Crystal & Case & Functional & Greatest force pulling the Cl back [eV/Å] & Rise of the Cl at the greatest force [Å] & Angle of its flight from the normal (as the Cl comes clear) [degrees] & Kinetic energy of its lateral motion (as the Cl comes clear) [eV] & Kinetic energy of the slab (as the Cl comes clear) [eV] & Largest displacement in the slab (as the Cl comes clear) [Å] \\
\hline
Si0.5Ge0.5(100)-(2×1), with one H on each dimer atom, then modified (H replaced by Cl: 0.8 per nm²) & recoil ejection of Cl from the surface, kick along the outward normal to the Cl atom, which has 1 Cl-Si bond to the surface and is outermost, 1.22 nm² cell at 0 K, one trajectory after a recoil of 4.978 eV & r2SCAN molecular dynamics & 2.50 & 0.60 & 18 & 0.07 & 0.34 & 0.24 \\